Calculated properties

At the DFT (r2SCAN) level, orthorhombic ZrFe2Si2 (Pbcm, orthorhombic) shows a D_calc of 6.39 g/cm^3, an energy relative to competing phases of 18 meV per atom, an E_coh of 5.42 eV atom⁻¹ and a DOS at the Fermi level of 0.44 per eV per atom.
According to DFT (r2SCAN), cubic Th3Co3Sb4 (I-43d, cubic) has a D_calc of 10.09 g/cm^3, an energy relative to competing phases of 67 meV per atom, an E_coh of 4.93 eV atom⁻¹ and a DOS at the Fermi level of 0.85 per eV per atom.